N₃Ti₂Zr in I4/mmm / optB86b-vdW / volume: 10.5 A^3/atom
Ga2Al2P3As in Amm2, -1.2% uniaxial strain along [010] / GFN1-xTB (tight binding) / volume: 21.9 A^3/atom
GaBSb2 in P3m1 / GGA-PBE / volume: 23.8 A^3/atom
ZrHfO4 in P-4m2 / PW91 / volume: 11.4 A^3/atom